Computed values

- InSiS3 (space group P-31m): r2SCAN+D3(BJ) lattice parameter a 6.202 Å, cell parameter along the c axis 6.520 Å
- Au8Ag3 (space group C2/m, #12), (100) surface plane, 4.4 Å film: PET-OMat-S (machine-learned potential) surface energy per unit area 0.9 J m-2
- Li2SnGeS4 (space group Cm), Ga substituting for Sn, 1 in 4: GGA-PBEsol (remark: doubtful) substitution energy E_sub 0.9 eV
- orthorhombic CaTiO3 (space group Pnma, #62), vanadium at the titanium position, 1 in 8: RS-DDH calculated electronic gap between occupied and empty levels 2.546 eV, total spin moment m_s of the cell 1 μ_B, largest on-site spin moment 0.822 μ_B
- Sr2Ir3AgSn4 (space group P-4m2, #115): BEEF-vdW density of states N(E) averaged over approximately E_F ± 0.4 eV 0.611 states/eV per atom
- Mg2RhIn3 (space group Pmma), neutral Mg-on-In antisite (8-fold site), 24-atom cell, from the pure elements: GGA-PBEsol formation energy E_f 0.2 eV
- Au2SnSb2 (space group R-3m), (11-20) surface, 8.2 Å film: GGA-PBEsol workfunction 4.5 eV
- La2MnAuN (space group P4/mmm, #123), neutral v_N center, 30-atom cell, from the pure elements: SevenNet-0 (machine-learned potential) formation energy E_f 2.8 eV
- MgPdGa (space group I4mm, #107): MACE-MPA-0 (machine-learned potential) formation energy per atom -0.6 eV/atom
- Hf2Zr2Al2C5 (space group Cm, #8): r²SCAN density of states N(E) averaged over approximately E_F ± 0.4 eV 0.302 states/eV per atom
- AuCu2In4 (space group C2/m, #12): LDA volume 20 Å^3/atom
- α-AgGaO2 (space group R-3m, #166), Ru_Ga center, 1 in 7: r²SCAN lattice parameter a 3.013 Å, cell parameter along the c axis 18.60 Å, average nearest-neighbor distance at the 6-coordinate dopant site 2.056 Å, volume change per atom 1.326 %
- NiAg2Cu4 (space group R3m, #160): MACE-MPA-0 (machine-learned potential) c44 31.31 GPa, isotropic Poisson ratio (VRH) 0.349, speed of sound (longitudinal, polycrystalline) 4.333 km/s, transverse sound velocity v_t of the polycrystalline aggregate 2.084 km/s, Θ_D (elastic) 291.0 K
- Ag3TaSe2Te2 (space group Cmm2, #35), neutral Ta_i center, 32-atom cell: Hartree-Fock total spin moment m_s of the cell 3 μ_B, largest on-site spin moment 1.713 μ_B
- Hf2TiVN4 (space group R-3m, #166): SevenNet-l3i5 (machine-learned potential) volume 10 Å^3/atom
- MgPtIn4 (space group I4/mcm, #140): MACE-MPA-0 (machine-learned potential) B_0 59 GPa
- CdZnSeTe (space group Pmn21), Ga substituting for Zn, 1 in 8: PET-OMAD-S (machine-learned potential) substitution energy E_sub 0.5 eV
- KNa2VO4 (space group I-42m, #121), (100) surface plane, 5.7 Å film: HSE VBM depth below vacuum 6.6 eV
- Ta3Sn (space group Pm-3n, #223): GGA-PBEsol density of states N(E) averaged over approximately E_F ± 0.4 eV 1.002 states/eV per atom
- GaB4P4Sb (space group I-4, #82), neutral v_P center, 30-atom cell, from the pure elements: r²SCAN formation energy E_f 4.6 eV
- Ti4AlN2O (space group Amm2, #38): GGA-PBEsol calculated electronic band gap 0.0 eV
- Pb4CdS3Se2 (space group R3m, #160), (11-20) surface plane, 6.2 Å film: HISS (remark: doubtful: the cell's symmetry or starting geometry may have kept it from a lower structure) calculated minimum direct energy gap 1.523 eV
- Y3PTe2 (space group P-3m1, #164), (10-10) surface plane, 3.6 Å film: HSE (remark: doubtful: it includes the strain energy of another functional's geometry) surface energy per unit area 0.9 J m-2
- Co3Pt2NiSi3 (space group P3m1, #156), (11-20) surface plane, 5.7 Å film: r²SCAN density of states N(E) averaged over approximately E_F ± 0.2 eV 0.340 states/eV per atom, spin polarisation in the vicinity of the Fermi level -34.34 %, largest on-site spin moment 1.432 μ_B